First-principles data

crystal	system	functional	remark	result
α-cristobalite SiO2(101) with 4.9 single silanols per nm²	etch step (*O)3Si(OH) + HF(g) + MeOH(g) → (*O)3SiF + CH3OH(g) + H2O(g) (HF replacing OH, with MeOH as the proton's relay), 1.63 nm² cell	r2SCAN+rVV10	-	equilibrium length of the newly formed Si-F bond in the optimized product structure 1.57 Å
Si(100)-(2×1), with one H on each dimer atom	etch step (*O)(*Si)(*SiH)SiF + HF(g) + H2O(g) → (*Si)(*SiH)SiF2···*OH + H2O(g) (HF adding across the Si-O back bond, with H2O as the proton's relay; O inserted in one of its back bonds), 1.18 nm² cell	r2SCAN+rVV10	-	Si–F distance of the newly created bond at the product geometry 1.67 Å; O–H distance of the newly created bond at the product geometry 0.98 Å
amorphous Si3N4 surface terminated with 4.3 NH2 and 4.3 NH per nm²	etch step (*N)3Si(NH2) + HF(g) → (*N)2SiF(NH2) + *NH (HF breaking the Si-N back bond), four-coordinate Si site, Si-N = 1.73/1.73/1.79/1.79 Å in the initial state, 1.79 Å bond dissociates, 1.16 nm² periodic cell	r2SCAN+rVV10	its edge-sharing tetrahedra may be unusually reactive; one patch of a glass that a learned potential made; one site of one small amorphous model; the surface is metastable, as it has a lower form	Si–F distance of the newly created bond at the product geometry 1.62 Å; N–H distance of the newly created bond at the product geometry 1.01 Å
Si0.5Ge0.5(100) 2×1 with a single F bonded to each dimer atom	etch step (*Ge)(*GeF)(*Si)SiF + F2(g) → (*Ge)(*Si)SiF2 + *GeF2 (F2 breaking the Si-Ge dimer bond), initial first coordination shell of one Si: F, Si, Ge and Ge at 1.59, 2.36, 2.39 and 2.47 Å respectively, in-plane cell area 1.22 nm²	r2SCAN+rVV10	one random arrangement of the alloy	equilibrium length of the newly formed Si-F bond in the optimized product structure 1.59 Å; equilibrium length of the newly formed Ge-F bond in the optimized product structure 1.72 Å
(0001)-oriented 4H-SiC whose topmost Si atoms each carry one OH	etch step (*C)3Si(OH) + HF(g) → (*C)2SiF(OH) + *CH (HF breaking the Si-C back bond), cell area 0.98 nm²	r2SCAN+rVV10	on the hexagonally stacked one of this polytype's two terraces	Si–F distance of the newly created bond at the product geometry 1.60 Å; C–H distance of the newly created bond at the product geometry 1.08 Å